Calculated properties

When orthorhombic Cr1 Mo1 P1 in Pnma, no. 62 is calculated with r²SCAN, the calculated band gap is 0.0 eV. When hexagonal Ge2 Mg3 Mn1 Y3 in P-62m, no. 189 is calculated with PBE, the largest atomic moment is 3.45 μB, the magnetisation is 0.18 T, the size of the spin polarisation at Fermi level is 51 % and the lead of parallel spins over the best other order is 19 meV per magnetic atom.